Computed values

Formula & Method & Remark & Activation barrier from the adsorbed reactant [eV] \\
\hline
elementary step CCHCHC(C)C* + * → CCHCHCC* + C* on Ru(0001) & RPBE//rev-vdW-DF2 & - & 0.97 \\
Mo(C2H5)F2(ads) → MoF2(ads) + C2H5(ads) on Mo(110) & optB88-vdW//rev-vdW-DF2 & the same calculation in rev-vdW-DF2 missed its lab check & 0.36 \\